Cl substituting for N (next to 6 Ti) in Ti3CrN4 [P4/mmm] (1 in 16) was studied in r2SCAN, where its substitution energy equals 4.2 eV.